{"formula": "tungsten mononitride", "sg": "P6₃mc, No. 186", "case": "+1.6% biaxial strain parallel to (0001)", "xc": "PBEsol", "density of states within about 0.4 eV of the Fermi energy [states/eV per atom]": 0.378, "⟨σ_∥⟩ (tension positive) [GPa]": 9.281}
{"formula": "MnCr6Ga6", "sg": "Immm", "xc": "r2SCAN", "remark": "doubtful", "density of states within about 0.4 eV of the Fermi energy [states/eV per atom]": 0.578, "spin polarization near the Fermi level [%]": 15.82}
{"formula": "Mn₂Pd₅Si", "sg": "Pbam, No. 55", "xc": "vdW-DF2", "remark": "not the ground state", "density of states within about 0.4 eV of the Fermi energy [states/eV per atom]": 0.511, "spin polarization near the Fermi level [%]": -29.39, "largest atomic spin magnetic moment [μ_B]": 3.937}
{"formula": "Nb₂MoO₆", "sg": "P3̄1m, No. 162", "case": "P3̄1m-ordered, unlike-pair fraction 33%", "xc": "r2SCAN", "density of states within about 0.4 eV of the Fermi energy [states/eV per atom]": 0.370, "total energy with respect to the P3̄1m configuration with 67% unlike-atom pairs [meV per atom]": -110.8}
{"formula": "IrPtCo6Si4", "sg": "Pm", "case": "+1% biaxial strain in the (001) plane", "xc": "r2SCAN", "density of states within about 0.4 eV of the Fermi energy [states/eV per atom]": 0.548, "spin polarization near the Fermi level [%]": -34.89, "largest atomic spin magnetic moment [μ_B]": 1.283}
{"formula": "FeSn2", "sg": "Fddd", "xc": "PBEsol", "density of states within about 0.4 eV of the Fermi energy [states/eV per atom]": 0.741, "spin polarization near the Fermi level [%]": -26.13, "largest atomic spin magnetic moment [μ_B]": 1.737, "experiment": "FeSn2 (tetragonal, I4/mcm): ordered moment = 1.6 μB (for Fe, neutron diffraction)"}
{"formula": "InSb₂Se₄", "sg": "C2/m, No. 12", "case": "C2/m-ordered, unlike-pair fraction 47%", "xc": "rev-vdW-DF2", "density of states within about 0.4 eV of the Fermi energy [states/eV per atom]": 0.320, "total energy with respect to the C2/m configuration with 40% unlike-atom pairs [meV per atom]": 4.487}
{"formula": "V₆Ru₇", "sg": "R3̄m, No. 166", "case": "ε_[0001] = +0.75%, uniaxial", "xc": "r2SCAN", "density of states within about 0.4 eV of the Fermi energy [states/eV per atom]": 1.037, "E_strain [meV per atom]": 0.514, "σ (uniaxial, tension positive) [GPa]": 2.197}
{"formula": "RuSi2", "sg": "Pnnm", "case": "on the lattice of CoSi2", "xc": "rSCAN", "density of states within about 0.4 eV of the Fermi energy [states/eV per atom]": 0.507}
{"formula": "NbWCo₁₀", "sg": "P312, No. 149", "case": "external pressure of 4.5 GPa", "xc": "PBEsol", "density of states within about 0.4 eV of the Fermi energy [states/eV per atom]": 1.354, "spin polarization near the Fermi level [%]": -23.53, "largest atomic spin magnetic moment [μ_B]": 0.997}
{"formula": "CuInSbSe₄", "sg": "Imma, No. 74", "case": "constrained to the CuInSbS₄ lattice", "xc": "HSE06", "density of states within about 0.4 eV of the Fermi energy [states/eV per atom]": 0.195}
{"formula": "V₂Pt₂S₆TeSe", "sg": "P1, No. 1", "case": "spin polarisation off", "xc": "rMS-RPBEl", "density of states within about 0.4 eV of the Fermi energy [states/eV per atom]": 0.440}
{"formula": "HfTiSn₄Al₆", "sg": "I4̄2m, No. 121", "case": "constrained to the HfTiGa₄Al₆ lattice", "xc": "PBEsol", "density of states within about 0.4 eV of the Fermi energy [states/eV per atom]": 0.363}
{"formula": "PtPdSb₄", "sg": "Imma, No. 74", "xc": "PBEsol", "density of states within about 0.4 eV of the Fermi energy [states/eV per atom]": 0.330, "total energy with respect to the P4/mmm-ordered phase [meV per atom]": 0.540}
{"formula": "LaCeCu₂Ge₂", "sg": "P6̄m2, No. 187", "case": "constrained to the LaCeCu₂Si₂ lattice", "xc": "r2SCAN", "density of states within about 0.4 eV of the Fermi energy [states/eV per atom]": 0.674, "spin polarization near the Fermi level [%]": 38.96, "largest atomic spin magnetic moment [μ_B]": 0.934}
{"formula": "Zr₂HfTaC₂N₂", "sg": "C2/m, No. 12", "xc": "HSE06", "density of states within about 0.4 eV of the Fermi energy [states/eV per atom]": 0.243}